First-principles data

- SrCaZn (P4/nmm): PBEsol bulk modulus 23 GPa
- MoWSi2C4 (P3m1): HISS bulk modulus 261 GPa